| Compound | Space group | Case | Method | Remark | Specific surface energy [J m⁻²] | observed |
|---|---|---|---|---|---|---|
| rhombohedral elemental bismuth(11-20) surface | - | 11.5 Å thick | PBE | - | 0.35 | Bi (phase not stated): mean surface energy 0.55 J/m² (523 K, approximate value) |
| fluorite-type cobalt disilicide(1 1 1) surface | Fm-3m, #225 | 6.1 Å thick | PBE | doubtful: it includes the strain energy of another functional's geometry | 1.40 | - |
| PtNiAl2(1 0 0) surface | Pmn21, #31 | 8.3 Å thick | PBE+rVV10L | doubtful: it includes the strain energy of another functional's geometry | 1.88 | - |
| rutile-type zirconium(IV) oxide(1 0 0) surface | - | 7.4 Å thick | rigid-ion Morse (force field) | - | 2.51 | ZrO2 (monoclinic, P21/c): mean surface energy 1.9 J/m² (surface enthalpy, derived from calorimetric data) |
| oP10-iron tetraboride(0 1 0) surface | - | 7.9 Å thick | PBEsol | doubtful | 3.92 | - |
| CoCu(11-20) surface | P-6m2, #187 | 8.6 Å thick | PET-OMat-S (machine-learned potential) | - | 1.96 | - |
| LiCaN(0 1 0) surface | Pnma, #62 | 5.4 Å thick | PBEsol | - | 1.15 | - |
| phenacite-type trigermanium tetranitride(0001) surface | - | 7.8 Å thick | PET-OMat-S+D3(BJ) (machine-learned potential) | - | 2.26 | - |
| Cu3Al4(1 0 0) surface | C2/m, #12 | 8.8 Å thick | EAM (force field) | - | 1.22 | - |
| Sc2SeTe2(11-20) surface | P-6m2, #187 | 6.5 Å thick | PBE | - | 0.56 | - |
| ThSi2-type barium digermanide(1 1 0) surface | I41/amd, #141 | 10.0 Å thick | PW91 | doubtful: it includes the strain energy of another functional's geometry | 0.48 | - |
| pyrite-type palladium diantimonide(1 1 1) surface | - | 3.7 Å thick | PBEsol | - | 0.54 | - |
| carborundum (SiC) | Ama2, #40 | (1 0 0) surface plane, 8.6 Å thick | PBEsol | - | 0.51 | SiC (hexagonal, P63mc): mean surface energy 3 J/m² |
| WMoSi4 | P21/m | (010) surface, 9.1 Å film | r2SCAN | doubtful: it includes the strain energy of another functional's geometry | 2.33 | - |
| WMo2Si6 | C222 | (001) surface, 19.7 Å film | LDA | doubtful: it includes the strain energy of another functional's geometry | 2.38 | - |
| half-Heusler TaFeSb | F-43m | (110) surface, 10.5 Å film | PBE | doubtful | 2.04 | - |
| Ta3Ge4Si2(0 0 1) surface | C222, #21 | 13.4 Å thick | PBEsol | - | 2.00 | - |
| Au3AgIn(11-20) surface | P3m1, #156 | 9.2 Å thick | PBE | - | 0.62 | - |
| chalcopyrite magnesium silicon arsenide(1 1 0) surface | I-42d, #122 | 4.2 Å thick | PBEsol+D3(BJ) | doubtful: it includes the strain energy of another functional's geometry | 0.89 | - |
| B2 nickel monoaluminide(1 1 0) surface | Pm-3m, #221 | 16.2 Å thick | PET-OMat-S (machine-learned potential) | - | 1.57 | - |
| ZrMoP | P-62m | (10-10) surface, 11.9 Å film | SevenNet-0 (machine-learned potential) | - | 1.84 | - |
| CuAuSn(0 0 1) surface | I4/mmm, #139 | 19.2 Å thick | PBE | - | 0.61 | - |
| ordered NbAs0.5P0.5(0 1 0) surface | Imm2, #44 | 6.9 Å thick | PBE | - | 2.35 | - |
| PbCaO2(1 0 0) surface | Pmma, #51 | 9.8 Å thick | PBE | - | 0.30 | - |
| theta-Al2Cu(1 0 1) surface | - | 7.5 Å thick | WC | doubtful: it includes the strain energy of another functional's geometry | 1.27 | - |
| TiVSi4(1 1 0) surface | F222, #22 | 8.1 Å thick | AM05 | doubtful: it includes the strain energy of another functional's geometry | 2.76 | - |
| L10 PdAu(1 1 0) surface | P4/mmm, #123 | 10.0 Å thick | EAM (force field) | - | 1.32 | - |
| V2NbTa2C5(0 0 1) surface | Immm, #71 | 7.7 Å thick | r2SCAN | doubtful: it includes the strain energy of another functional's geometry | 3.59 | - |
| GaAlNAs(11-20) surface | P3m1, #156 | 10.8 Å thick | MACE-MPA-0 (machine-learned potential) | - | 0.17 | - |
| α-germanium(II) telluride(11-20) surface | - | 12.7 Å thick | RPBE | doubtful: it includes the strain energy of another functional's geometry | 0.09 | - |
| ordered W0.6Mo0.4(1 0 0) surface | C2/m, #12 | 12.8 Å thick | LDA | - | 3.80 | - |
| copper chromium diselenide (CuCrSe2) | R3m, #160 | (11-20) surface plane, 5.5 Å thick | LDA | - | 0.72 | - |